Simulation summary

Formula	Symmetry	Case	Method	Hole effective mass (harmonic mean over directions) [m_e]
rhombohedral Li<sub>5</sub>F<sub>3</sub>Cl<sub>2</sub>	R-3m	at 1.5 GPa	PBEsol	0.827